First-principles data

DFT (PBEsol) run on orthorhombic ordered Ge0.5Si0.5O2 (Pmmm), Cl dopant on an O site (next to 3 Ge), substituted fraction x = 1/32 finished: substitutional energy = 7.41 eV
DFT (PBEsol) run on In2Ni3Se2 shandite, Fe dopant on a Ni site, substituted fraction x = 1/12 finished: substitutional energy = 0.55 eV
rev-vdW-DF2 run on W3MoSe8 (P-6m2), Te substituting for Se (site 4 of 4), 1 in 24 finished: substitutional energy = 0.85 eV
hybrid DFT (HSE06) run on monoclinic PbSSeSn (P21/m), Te dopant on a Se site, substituted fraction x = 1/8 (remark: doubtful: it includes the strain energy of another functional's geometry) finished: substitutional energy = 0.39 eV
DFT (r2SCAN) run on stannite Cu2HgGeS4 (I-42m), Pd substituting for Cu, 1 in 8 finished: substitutional energy = 1.05 eV
DFT (PBEsol) run on Hf5Te4 (I4/m), Br substituting for Te, 1 in 12 finished: substitutional energy = 0.62 eV
DFT (r2SCAN) run on rhombohedral GeNi3PtSi3 (R3), Sb dopant on a Ge site, substituted fraction x = 1/4 finished: substitutional energy = -0.42 eV
r²SCAN-L run on tetragonal RuTi2 (I4/mmm), vanadium dopant on a Ti site, substituted fraction x = 1/18 (remark: doubtful: it includes the strain energy of another functional's geometry) finished: substitutional energy = 0.21 eV
BEEF-vdW run on tetragonal Co2ScTi (P4/mmm), Nb dopant on a Sc site, substituted fraction x = 1/8 (remark: doubtful: it includes the strain energy of another functional's geometry) finished: substitutional energy = 0.93 eV
hybrid DFT (HSE06) run on cubic C3Sc4 (I-43d), Na dopant on a Sc site, substituted fraction x = 1/16 (remark: doubtful: it includes the strain energy of another functional's geometry) finished: substitutional energy = 5.17 eV
DFT (r2SCAN) run on hexagonal Hf4N2SZn (P-6m2), C dopant on a N site, substituted fraction x = 1/8 (remark: doubtful) finished: substitutional energy = 0.84 eV
PET-OMat-S (machine-learned potential) run on Ti5Ge3 (P63/mcm), Mn substituting for Ge, 1 in 12 finished: substitutional energy = 1.93 eV
PET-OMat-S (machine-learned potential) run on stannite Cu2SiTe4Zn, Pt dopant on a Zn site, substituted fraction x = 1/4 finished: substitutional energy = 0.93 eV
DFT (PBEsol) run on monoclinic Co7Pt2TaTi2 (P2/m), Rh dopant on a Co site (next to 8 Co, 2 Ta and 2 Ti), substituted fraction x = 1/14 (remark: doubtful: it relaxed to a cell whose proportions differ from the given one's by over 8%) finished: substitutional energy = -0.43 eV
DFT (PBEsol) run on tetragonal Ga4GeSb2Se (I-42m), Bi dopant on a Sb site, substituted fraction x = 1/10 finished: substitutional energy = 0.45 eV
DFT (r2SCAN) run on In3AsSb2 (P-4m2), Si substituting for In (site 3 of 4), 1 in 12 (remark: doubtful) finished: substitutional energy = 1.42 eV
optB88-vdW run on monoclinic Cu4Si4Y3 (C2/m), Zn dopant on a Cu site, substituted fraction x = 1/12 (remark: doubtful: it includes the strain energy of another functional's geometry) finished: substitutional energy = 0.11 eV
rev-vdW-DF2 run on orthorhombic ordered W0.5Mo0.5SeTe (Pmm2), I dopant on a Te site (next to 3 W), substituted fraction x = 1/8 (remark: doubtful: it includes the strain energy of another functional's geometry) finished: substitutional energy = 0.72 eV
OFR2 run on orthorhombic Ga2Sc5Si (Fmmm), Mg dopant on a Sc site (11-fold site), substituted fraction x = 1/20 (remark: doubtful: it includes the strain energy of another functional's geometry) finished: substitutional energy = 0.66 eV
DFT (r2SCAN) run on orthorhombic IO3Rb (Pmn21), F dopant on an O site (2-fold site), substituted fraction x = 1/24 finished: substitutional energy = -0.66 eV
r²SCAN+SOC run on trigonal Pt3S2Se2Te2 (P3m1), As dopant on a S site (site 2 of 2), substituted fraction x = 1/8 (remark: doubtful: it includes the strain energy of another functional's geometry) finished: substitutional energy = -0.08 eV
r²SCAN+rVV10+SOC run on tetragonal Hf2InNb2 (I4/mmm), Ag dopant on an In site, substituted fraction x = 1/5 (remark: doubtful: it includes the strain energy of another functional's geometry) finished: substitutional energy = 0.65 eV
PET-OMAD-S (machine-learned potential) run on hP12-B2W, Ag dopant on a W site, substituted fraction x = 1/16 finished: substitutional energy = 3.40 eV
PET-OMAD-S (machine-learned potential) run on GaAl4AsSb4 (R3m), P substituting for Sb (site 3 of 4), 1 in 28 finished: substitutional energy = -0.72 eV